DFT results

intermetallic Nb$_{3}$Mn in Immm
functional: r2SCAN meta-GGA
mean spins with what they induce (Mn): 1.6 μB

Ti4VMn5 in P4/mmm
functional: r2SCAN meta-GGA
mean spins with what they induce (V): 1.98 μB

intermetallic EuCu$_{2}$Sn$_{2}$ in C2/m
functional: r2SCAN+U
mean spins with what they induce (Eu): 7.14 μB

cobalt iridium sulfide Co$_{8}$IrS$_{8}$ in Fm-3m
functional: r2SCAN meta-GGA
remark: The state that began with all its spins parallel has lost its moments, and lies 1.9 meV per spin above this order in r2SCAN, which is far less than parallel spins do in the model. So its spins don't follow the model, and none of these values can be relied on
mean spins with what they induce (Co): 0.38 μB